Calculated properties

[PBE0-D3(BJ)//ωB97X-D3(BJ)] gaseous Co(acac)(C2H4), name: (acetylacetonato)(ethylene)cobalt (remark: not checked against measurements): VIE = 7.16 eV, IE_ad = 6.47 eV, adiabatic electron affinity (AEA) = 0.12 eV, VDE (anion) = 0.27 eV
[B2GP-PLYP-D3(BJ)//ωB97X-D3(BJ)] gaseous BMe2(CH2Ph), name: (benzyl)dimethylborane: VIE = 8.57 eV, IE_ad = 8.29 eV